According to optB88-vdW, In2GaAl2Sb5 (Cm) (-3% biaxial strain in the (001) plane) has a directional harmonic mean hole mass ⟨1/mh*⟩⁻¹ of 0.072 m₀.